Simulation summary

(001)-oriented UTi3Tc4 surface (Pmmm) / r²SCAN / surface energy: 2.23 J/m²
MgAg4In (C2/m) / r²SCAN / formation energy: -0.11 eV atom⁻¹
FeCoSi2 (P21), neutral Co vacancy, Co-rich / r²SCAN / formation energy E_f: 1.40 eV
Gd(CN2)Cl (P2_1/m) / r2SCAN+U ΔSCF, scaled to measurement / est. first 4f-to-5d transition energy of Ce(III) in absorption: 3.49 eV
LiMg2 (I4/mmm) / r²SCAN / net magnetic moment μ: 0.00 μB per atom
stannous tungstate (Pnna), carriers: holes / HSE06 with spin-orbit coupling where it matters, at 300 K / HSE06 hole DOS mass: 5.62 m_e
Cu2InAlSe4 (I-4), (101) surface / r2SCAN+rVV10 / EA (semi-local DFT): 4.38 eV / ionisation potential from a semi-local functional: 5.23 eV
MgZnSnO4 (Imma) / r2SCAN+rVV10 / formation energy: -2.19 eV atom⁻¹
(11-20)-oriented Ba3Bi2O8 surface (R-3m) / r²SCAN (remark: the crystal distorts in a learned potential) / EA (semi-local DFT): 4.72 eV / ionisation potential from a semi-local functional: 6.74 eV
Y4C5 (Pbam), face: (2 0 1) / r²SCAN / (201) surface energy (lowest-energy termination): 1.04 J/m² / WF of the (201) termination with the lowest surface energy: 2.43 eV
(112)-oriented yttrium orthovanadate surface (Cmcm) / r²SCAN / surface energy: 0.75 J/m²
Ho8Cr7TaO32 (I-42m) / r2SCAN+U (remark: 4f moments left out) / maximum atomic magnetic moment μ_max: 0.81 μB / volume magnetization μ0M: 0.13 T / E(lowest non-FM order) − E(FM): 4 meV per magnetic atom
Cu2HgSnSe3S (Cm) / HSE06 / atomic volume: 24.1 A^3/atom
Co3Ni5 (P2/m) / r²SCAN / net magnetic moment μ: 1.15 μB per atom
CdGaSbS (R3m), (11-20) surface / band alignment in G0W0 (on r2SCAN's bands) / G₀W₀ ionisation potential (IP): 5.48 eV / G0W0 electron affinity of the most stable surface: 4.46 eV
Sm3AgSiS7 (P6_3) / HSE06 (remark: 4f moments left out) / net magnetic moment μ: 0.00 μB per atom